formula  system  method  remark  defect-induced increase in the s-electron population of the atom's sphere
melt-quenched amorphous InGaZnO4 (quench rate 3 K/ps)  Ga atom (with a share of the trapped electrons; neighbours O at 1.87, 1.93 and 1.98 Å; nearest metal Zn at 2.39 Å; 4.47 Å from the defect) at interstitial H (charge -1; as a hydroxyl; nearest metals Ga at 2.4 Å, Zn at 2.5 Å, Zn at 2.6 Å, In at 2.7 Å and In at 2.8 Å)  DFT-r2SCAN  a learned potential made the glass; metals trap two of the electrons, and in HSE06 such forms are almost never as stable as charge +1; includes a lasting rearrangement of the glass  0.15
amorphous In-Ga-Zn oxide (In:Ga:Zn = 4:2:3)  Zn atom (with a share of the trapped electrons; neighbours O at 1.96, 2.02 and 2.04 Å; nearest metal In at 2.63 Å; 2.3 Å from the defect) at interstitial H (charge -1; as a hydroxyl; nearest metals Zn at 2.3 Å, Zn at 2.3 Å, Zn at 2.5 Å, In at 2.7 Å and In at 3.1 Å)  DFT-r2SCAN  a learned potential made the glass; it may ionize in a larger cell; metals trap two of the electrons, and in HSE06 such forms are almost never as stable as charge +1  0.09